First-principles data

According to LAK on r2SCAN geometries, an O atom (bonded to 1 Ga and 2 Zn; 2.15 Å from the defect) at an O vacancy holding two H (charge +2; as one H on metal and a hydroxyl; the missing O was bonded to 2 In, 1 Ga and 1 Zn; nearest metals Ga at 1.9 Å, Zn at 2.1 Å, In at 2.3 Å, In at 2.5 Å and Zn at 3.3 Å) in non-crystalline InGaZnO4 formed by cooling at 3 kelvin per picosecond (remark: such values missed their lab check; a learned potential made the glass) has an electric quadrupole coupling constant C_Q of the O-17 nucleus of 4.48 MHz.